First-principles data

| Compound | Functional | Remark | Result |
|---|---|---|---|
| largely disordered Au<sub>3</sub>Hf gate on amorphous HfSiO<sub>4</sub>, with 4.5 interfacial O atoms per nm² | r2SCAN | a learned potential made the glass | workfunction of the detached gate metal 5.009 eV |
| largely disordered Sc<sub>3</sub>Os gate on amorphous ZrO<sub>2</sub>, with 4.5 interfacial O atoms per nm² | r2SCAN | a learned potential made the glass | workfunction of the detached gate metal 3.318 eV |
| crystalline RuW on amorphous Al2O3 with 4.5 O/nm² between them | r2SCAN | a learned potential made the glass | workfunction of the detached gate metal 5.250 eV; work of separation with slabs frozen at the interface geometry 2.129 J/m2 |
| largely disordered NbTl gate on amorphous ZrO<sub>2</sub>, with 2 interfacial O atoms per nm² | r2SCAN | a learned potential made the glass | workfunction of the detached gate metal 4.270 eV; work of separation with slabs frozen at the interface geometry 2.338 J/m2 |
| largely disordered HfPt gate on amorphous Al<sub>2</sub>O<sub>3</sub>, with 2 interfacial O atoms per nm² | r2SCAN | a learned potential made the glass | workfunction of the detached gate metal 3.776 eV; work of separation with slabs frozen at the interface geometry 3.801 J/m2 |
| crystalline WC gate on amorphous ZrO<sub>2</sub>, with 2 interfacial O atoms per nm² | r2SCAN | a learned potential made the glass | workfunction of the detached gate metal 5.314 eV; work of separation with slabs frozen at the interface geometry 2.897 J/m2 |
| crystalline AlRu gate on amorphous HfO<sub>2</sub>, with 7 interfacial O atoms per nm² | r2SCAN | a learned potential made the glass | workfunction of the detached gate metal 4.825 eV; work of separation with slabs frozen at the interface geometry 2.691 J/m2 |
| crystalline Pd gate on amorphous HfO<sub>2</sub> | r2SCAN | a learned potential made the glass | workfunction of the detached gate metal 5.147 eV; work of separation with slabs frozen at the interface geometry 1.076 J/m2 |
| crystalline Mo<sub>3</sub>TaN<sub>4</sub> gate on amorphous HfSiO<sub>4</sub>, with 4.5 interfacial O atoms per nm² | r2SCAN | a learned potential made the glass | workfunction of the detached gate metal 5.429 eV |
| crystalline Ta3WC4 on amorphous HfO2 | r2SCAN | a learned potential made the glass | workfunction of the detached gate metal 3.711 eV; work of separation with slabs frozen at the interface geometry 1.739 J/m2 |
| crystalline HfRe gate on amorphous ZrO<sub>2</sub>, with 7 interfacial O atoms per nm² | r2SCAN | a learned potential made the glass | workfunction of the detached gate metal 4.390 eV; work of separation with slabs frozen at the interface geometry 4.385 J/m2 |
| largely disordered LuZr gate on amorphous HfO<sub>2</sub>, with 7 interfacial O atoms per nm² | r2SCAN | a learned potential made the glass | workfunction of the detached gate metal 3.331 eV |
| largely disordered Hf<sub>3</sub>Au gate on amorphous Al<sub>2</sub>O<sub>3</sub>, with 7 interfacial O atoms per nm² | r2SCAN | a learned potential made the glass | workfunction of the detached gate metal 3.825 eV |
| Ir<sub>3</sub>Sc gate on amorphous HfSiO<sub>4</sub> | r2SCAN | a learned potential made the glass | workfunction of the detached gate metal 3.104 eV; work of separation with slabs frozen at the interface geometry 1.858 J/m2 |
| crystalline Lu gate on amorphous HfO<sub>2</sub> | r2SCAN | a learned potential made the glass | workfunction of the detached gate metal 3.144 eV; work of separation with slabs frozen at the interface geometry 4.686 J/m2 |
| Hf<sub>3</sub>Pt gate on amorphous Al<sub>2</sub>O<sub>3</sub> | r2SCAN | a learned potential made the glass | workfunction of the detached gate metal 3.520 eV; work of separation with slabs frozen at the interface geometry 3.451 J/m2 |
| crystalline MoAlN<sub>2</sub> gate on amorphous Al<sub>2</sub>O<sub>3</sub> | r2SCAN | a learned potential made the glass | workfunction of the detached gate metal 2.999 eV; work of separation with slabs frozen at the interface geometry 2.045 J/m2 |
| largely disordered NiTa gate on amorphous HfO<sub>2</sub> | r2SCAN | a learned potential made the glass | workfunction of the detached gate metal 4.070 eV; work of separation with slabs frozen at the interface geometry 3.800 J/m2 |
| crystalline Ta<sub>3</sub>V gate on amorphous HfO<sub>2</sub>, with 4.5 interfacial O atoms per nm² | r2SCAN | a learned potential made the glass | workfunction of the detached gate metal 4.814 eV; work of separation with slabs frozen at the interface geometry 3.043 J/m2 |
| largely disordered VZr on amorphous Al2O3 with 2 O/nm² between them | r2SCAN | a learned potential made the glass | workfunction of the detached gate metal 3.617 eV; work of separation with slabs frozen at the interface geometry 3.610 J/m2 |
| crystalline Be on amorphous Al2O3 | r2SCAN | a learned potential made the glass | workfunction of the detached gate metal 4.945 eV; work of separation with slabs frozen at the interface geometry 1.348 J/m2 |
| crystalline Ti<sub>3</sub>Al gate on amorphous ZrO<sub>2</sub>, with 2 interfacial O atoms per nm² | r2SCAN | a learned potential made the glass | workfunction of the detached gate metal 4.152 eV; work of separation with slabs frozen at the interface geometry 4.532 J/m2 |
| TiZn gate on amorphous Al<sub>2</sub>O<sub>3</sub> | r2SCAN | a learned potential made the glass | workfunction of the detached gate metal 3.741 eV; work of separation with slabs frozen at the interface geometry 1.751 J/m2 |
| crystalline Zr<sub>3</sub>WN<sub>4</sub> gate on amorphous ZrO<sub>2</sub>, with 2 interfacial O atoms per nm² | r2SCAN | a learned potential made the glass | workfunction of the detached gate metal 4.823 eV; work of separation with slabs frozen at the interface geometry 4.196 J/m2 |
| largely disordered CaCd gate on amorphous Al<sub>2</sub>O<sub>3</sub>, with 2 interfacial O atoms per nm² | r2SCAN | a learned potential made the glass | workfunction of the detached gate metal 2.982 eV; work of separation with slabs frozen at the interface geometry 2.718 J/m2 |
| largely disordered PtZr gate on amorphous ZrO<sub>2</sub>, with 7 interfacial O atoms per nm² | r2SCAN | a learned potential made the glass | workfunction of the detached gate metal 4.082 eV |
| largely disordered Ca<sub>3</sub>Zn gate on amorphous HfSiO<sub>4</sub> | r2SCAN | a learned potential made the glass | workfunction of the detached gate metal 2.754 eV; work of separation with slabs frozen at the interface geometry 2.574 J/m2 |
| BaTa gate on amorphous HfSiO<sub>4</sub> | r2SCAN | a learned potential made the glass | workfunction of the detached gate metal 2.290 eV; work of separation with slabs frozen at the interface geometry 2.152 J/m2 |
| crystalline Sc<sub>3</sub>Hf gate on amorphous HfO<sub>2</sub>, with 2 interfacial O atoms per nm² | r2SCAN | a learned potential made the glass | workfunction of the detached gate metal 3.467 eV; work of separation with slabs frozen at the interface geometry 4.112 J/m2 |
| crystalline TaTiN<sub>2</sub> gate on amorphous ZrO<sub>2</sub>, with 2 interfacial O atoms per nm² | r2SCAN | a learned potential made the glass | workfunction of the detached gate metal 4.565 eV; work of separation with slabs frozen at the interface geometry 3.558 J/m2 |
| largely disordered RuSc gate on amorphous HfSiO<sub>4</sub>, with 7 interfacial O atoms per nm² | r2SCAN | a learned potential made the glass | workfunction of the detached gate metal 3.158 eV |
| largely disordered LuZr on amorphous HfSiO4 with 2 O/nm² between them | r2SCAN | a learned potential made the glass | workfunction of the detached gate metal 3.359 eV; work of separation with slabs frozen at the interface geometry 3.614 J/m2 |